DFT results

IrTe6V2 (C2/m, #12); r2SCAN; principal component of the electric field gradient at the vanadium site 4.21 ×10²¹ V/m²; electric field gradient asymmetry η at the vanadium nucleus 0.05; V quadrupolar coupling magnitude 5.29 MHz; frequency of the uppermost V NQR line 1.13 MHz
AuYZn3 (P2_1/m, #11); r2SCAN; principal component of the electric field gradient at the yttrium site 3.83 ×10²¹ V/m²; electric field gradient asymmetry η at the yttrium nucleus 0.26
FeMnY (Imma, #74); r2SCAN; principal component of the electric field gradient at the yttrium site -2.99 ×10²¹ V/m²; electric field gradient asymmetry η at the yttrium nucleus 0.40; principal component of the electric field gradient at the manganese site -3.43 ×10²¹ V/m²; electric field gradient asymmetry η at the manganese nucleus 0.63; Mn quadrupolar coupling magnitude 27.4 MHz; frequency of the uppermost Mn NQR line 7.69 MHz
CoSn4 (I41/acd); r2SCAN; principal component of the electric field gradient at the cobalt site 1.33 ×10²¹ V/m²; electric field gradient asymmetry η at the cobalt nucleus 0.56; Co quadrupolar coupling magnitude 13.5 MHz; frequency of the uppermost Co NQR line 2.80 MHz; principal component of the electric field gradient at the tin site 13.5 ×10²¹ V/m²; electric field gradient asymmetry η at the tin nucleus 0.65
Ge4Mn12N3 (P4/m, #83); r2SCAN; principal component of the electric field gradient at the germanium site 5.40 ×10²¹ V/m²; electric field gradient asymmetry η at the germanium nucleus 0.03; Ge quadrupolar coupling magnitude 25.6 MHz; frequency of the uppermost Ge NQR line 4.26 MHz
O6Pb2RaSr (Pmc2_1, #26); r2SCAN; principal component of the electric field gradient at the radium site -16.2 ×10²¹ V/m²; electric field gradient asymmetry η at the radium nucleus 0.99; principal component of the electric field gradient at the strontium site -4.42 ×10²¹ V/m²; electric field gradient asymmetry η at the strontium nucleus 0.25; Sr quadrupolar coupling magnitude 32.6 MHz; frequency of the uppermost Sr NQR line 5.40 MHz
Pt12Rh3Zn (P4/mmm, #123); r2SCAN; principal component of the electric field gradient at the zinc site -0.30 ×10²¹ V/m²; electric field gradient asymmetry η at the zinc nucleus 0.00; Zn quadrupolar coupling magnitude 0.874 MHz; frequency of the uppermost Zn NQR line 0.262 MHz
La3S8Tl4Y (R-3m, #166); r²SCAN+rVV10; principal component of the electric field gradient at the lanthanum site 6.04 ×10²¹ V/m²; electric field gradient asymmetry η at the lanthanum nucleus 0.25; La quadrupolar coupling magnitude 30.1 MHz; frequency of the uppermost La NQR line 6.41 MHz; principal component of the electric field gradient at the yttrium site 1.73 ×10²¹ V/m²; electric field gradient asymmetry η at the yttrium nucleus 0.00